Computed values

bare W(110) surface, reaction HfCl4 → HfCl3* + Cl* at a full inhibitor layer of 1,3-dimethylimidazol-2-ylidene (bound by IMe → C5H7N2* + ½ H2; 3.4 per nm²), less one molecule per cell,, 1.48 nm² of surface per supercell by rev-vdW-DF2//r²SCAN+rVV10 (remark: not checked against measurements) → transition-state energy relative to the separated reactants -2.09 eV, ETS(inhibited) − ETS(uninhibited), each at its best site 0.53 eV, adsorbed-product state energy with respect to the isolated reactants -2.23 eV
a-In-Zn-O (cation ratio In:Zn = 1:3), In atom (bonded to 5 O; 3.99 Å from the defect) at an O vacancy holding one H (charge -1; as H on metal; the missing O was bonded to 1 In and 3 Zn; nearest metals Zn at 2.0 Å, Zn at 2.1 Å, Zn at 2.4 Å, In at 2.5 Å and Zn at 3.1 Å) by LAK on r²SCAN geometries (remark: such values missed their lab check, which had only other elements; a learned potential made the glass; it may ionize in a larger cell; metals trap two of the electrons, and in HSE06 such forms are almost never as stable as charge +1; includes a lasting rearrangement of the glass) → ¹¹⁵In NQCC (C_Q) -149 MHz
rearranged form of amorphous Si3N4 with NH2 and NH, one impact of a neutral 25 eV Ar atom, incident along the normal, aimed at a point 0.1 Å from the middle of the widest gap between the top atoms, on a line that passes 1.87 Å from H 2.1 Å below the top and 0.54 Å from N 3.1 Å below the top, slab at 0 K, at the moment of the greatest force on the projectile by r²SCAN molecular dynamics (remark: the total energy wasn't well conserved; one trajectory, not a mean; a learned potential made the glass) → projectile kinetic energy 11.82 eV
cleavage of free TeI2⁺ into TeI and I with the charge retained on the I fragment by ωB97M-V//ωB97X-D3(BJ) (remark: not checked against measurements) → ΔE_diss(0 K) 3.46 eV
gaseous Zr(MeCp)Me, name: methyl(methylcyclopentadienyl)zirconium by ωB97M-V//ωB97X-D3(BJ) (remark: a ground state's spin is unsure) → Zr 4d character of the added electron's orbital in the geometry-optimised anion 82 %, C 2p character of the added electron's orbital in the geometry-optimised anion 12 %, rms radius of the added electron's orbital at the anion equilibrium geometry 1.9 Å
H2 adsorbed at the bare (10-10) facet of AlN, undissociated, 1.08 molecules/nm² by RPBE-D3//r²SCAN+rVV10 (remark: not checked against measurements; at best metastable, as a reacted form is lower in r2SCAN+rVV10) → ΔE_ads (negative means binding) -0.23 eV
SiBCN (amorphous, 8 at% H, model formula Si28B24N54C8H10), reaction Si-C + HBr → Si-Br + H-C of one molecule with one Si-C bond, single site chosen for a low-energy transition state: bond length 1.93 Å, Si under attack with 3 N and 1 C neighbors, departing C with 2 B and 2 Si neighbors and angles to the bond of 95°, 112° and 129° by rev-vdW-DF2 on r²SCAN+rVV10 geometries (remark: not checked against measurements; the glass is a bond-switching model; this glass's gap and easiest reactions may be those of defects) → pre-reactive complex energy relative to the separated reactants (free molecule and empty glass) -0.55 eV
Si0.5Ge0.5(100)-p(2×2) (clean, asymmetric-dimer model), surface Si atom (bonded to 3 Ge, and to Cl of the adsorbate; 0.5 Å below the adsorbate-free surface's top heavy atom) beside reacted HCl (split into Cl (on Si) and H (on Ge)), surface coverage 0.82 nm⁻² by PBEsol ΔSCF on r²SCAN+rVV10 geometries (remark: one random arrangement of the alloy; other products may be lower) → binding energy Eb of the silicon 2p3/2 level with respect to the vacuum level of the surface without adsorbates (calibrated to one measured line) 105.01 eV, Si 2p3/2 binding energy shift relative to the substrate peak 0.72 eV
pristine Cu(111), ordered monolayer of the sulfonic acid C18H38O3S (R-SO3H → RSO3* + ½ H2, R = octadecyl) by optB88-vdW on rev-vdW-DF2 geometries (remark: this kind of calculation missed its lab check) → packing density with the lowest energy per molecule among 3.64, 4.55 and 5.21 4.55 molecules/nm²
H⁻ production by DEA to gas-phase HfH2Cl2 with HfHCl2 as the neutral fragment by CCSD(T)//ωB97X-D3(BJ) (remark: not checked against measurements) → thermodynamic threshold (T = 0 K) 2.58 eV
gaseous Mo(Me-amd)2, name: bis(N,N'-dimethylacetamidinato)molybdenum by ωB97M-V//ωB97X-D3(BJ) → energy change of the cation on relaxation from the neutral geometry -0.48 eV
perovskite modification of SrZrO3, (001) thin film, -1% in-plane biaxial strain, P21/m, pseudocubic setting with a ≤ b, single domain, clamped cell, 0 K by LDA (remark: not checked against measurements) → effective out-of-plane k value over ±1 MV/cm 33.3, induced polarization along the film normal at E = 1 MV/cm 2.86 μC/cm², dielectric energy storage density under a field of 1 MV/cm perpendicular to the film 1.44 J/cm³
densified vitreous SiO2, one HF molecule, at the migration bottleneck of one glass model, inside a ring with 10 Si and 10 O members, centred 2.1 Å from the nearest atom before gas insertion, tightest contact 1.61 Å from guest H to host O by PBE0-D3(BJ) on r²SCAN+rVV10 geometries (remark: not checked against measurements; the glass is a bond-switching model) → percolation barrier for permeation through the glass, measured from the free gas 0.37 eV, migration energy Em (deepest site to the peak of the lowest-barrier path across the glass) 0.78 eV
otherwise clean Ge(001)-2×1, strained by +1.5% in its plane, reaction Cl* + H* → HCl(g) (recombinative desorption) at neighbouring atoms of two dimers in one row (Ge-Cl and Ge-H), 2.64 nm² cell by HSE06-D3(BJ)//r²SCAN+rVV10 (remark: r2SCAN+rVV10 missed its lab check on barriers) → activation energy 1.42 eV, activation energy of the reverse reaction starting from the adsorbed products 0.07 eV, overall barrier height, largest energy difference between any state and a later, higher one, counting desorption 1.73 eV
bare Pt(111) surface, reaction Si(nPr)(OMe)3 → C6H15O3Si* + H* (by C-H scission; Si(nPr)(OMe)3 = trimethoxy(propyl)silane), 1.07 nm² slab cell, gas phase at 10 Pa by transition-state theory on optB88-vdW//r²SCAN+rVV10 (remark: r2SCAN+rVV10 missed its lab check on sticking probabilities; assumes that the H is carried off; its electronic state is in doubt; with estimated vibrations) → log10(r_net / s⁻¹) per site at 150 °C, competing reactions neglected 1.9, log10(r_net / s⁻¹) per site at 250 °C, competing reactions neglected 1.0, log10(r_net / s⁻¹) per site at 350 °C, competing reactions neglected 0.3, log10(r_net / s⁻¹) per site at 450 °C, competing reactions neglected -0.1
CoSi2 (space group Fm-3m), interstitial Si, having pushed one Co off its site by RPBE + dilute-defect thermodynamics (remark: not checked against measurements) → effective defect formation energy in the stoichiometric compound at low temperature 1.24 eV